TiTaC2 in R-3m, (11-20) surface, 4.7 Å film; PBE; density of states within about 0.2 eV of the Fermi energy 0.515 states/eV per atom